According to r²SCAN+rVV10, TiAl-terminated Ti3AlC(001) with a Cd(0001) overlayer has a work of interfacial separation per unit area of 1.70 J/m2, an adhesion work (no more than twice the surface energy of the metal) of 0.919 J/m2, a contact angle (CA) of 0 degrees and an interfacial separation of 2.36 angstrom.
According to r²SCAN+rVV10, rhombohedral LaAlO3(10-14) grown on MgAs4(103) has an interface separation energy of 0.956 J/m2, a minimum interfacial distance of 1.82 angstrom and a potential step due to the interface dipole of -1.04 eV.
At the r²SCAN+rVV10 with HSE06 band edges level, F-43m BN(110) on I41/amd HfSiO4(110) shows a hole barrier from BN into HfSiO4 of 2.96 eV and an electron barrier from HfSiO4 into BN of 1.46 eV.
According to r²SCAN+rVV10, Fm-3m KI(100) on R32 Ga7Te10(01-12) has an interface separation energy of 0.208 J/m2, a minimum interfacial distance of 2.79 angstrom and a potential step due to the interface dipole of -0.840 eV.